First-principles data

crystal; case; method; remark; largest depth attained by He along the inward normal from the uppermost host atom (negative above it) [Å]; nearest approach of the impinging particle to any tungsten atom [Å]; maximum recoil energy of any W target atom [eV]
bare (100) face of W; one impact of a neutral 15 eV He atom, incident along the normal, on a line that passes 1.18 Å from W at the top and 1.37 Å from W 1.5 Å below the top, slab at 0 K; r2SCAN molecular dynamics; one trajectory, not a mean; 3.15; 1.24; 2.03